compound & case & theory & remark & in-plane surface stress τ in the direction of the 4.99 Å cell vector (positive in tension) [N/m] & tension-positive surface stress at right angles to the cell's 4.99 Å side [N/m] & magnitude of the surface stress f$_{xy}$ (x along the 4.99 Å cell edge) [N/m] \\
\hline
free-standing (10$\bar{1}$0)-cut membrane of corundum-structured Ga$_2$O$_3$ (R$\bar{3}$c) comprising 6 cationic layers & orientation given in the axes of a 5.0 × 5.0 × 13.4 Å cell, both faces clean & r2SCAN+rVV10 & not checked against measurements & 0.74 & -0.94 & 0.00 \\